DFT results

crystal & space group & theory & remark & result & experiment \\
\hline
VNbC2 & P4/mmm & RPBE & - & bulk modulus 285 GPa & - \\
γ-MoC & - & GGA-PBEsol & - & density 8.841 g/cm³; mean distance to the nearest neighbour 2.179 Å; lattice constant a 2.890 Å; lattice constant c 2.804 Å; mean distance from the C site to its 6 nearest neighbours 2.179 Å & density = 8.65 g/cm³ (γ, hexagonal), a = 2.9 Å (γ, hexagonal) \\
MoP & P$\bar{6}$m2 & GGA-PBEsol & - & density of states within about 0.2 eV of the Fermi level 0.392 states/eV per atom; mean Fermi velocity 6.198 10⁵ m/s; shear modulus (Hill average) 144.7 GPa; Young's modulus (Hill average) 360.5 GPa; elastic constant C11 363.1 GPa; elastic constant C12 131.7 GPa & - \\
VMn$_2$Sn & Ama2 & GGA-PBE & doubtful & formation energy 0.03 eV per atom & - \\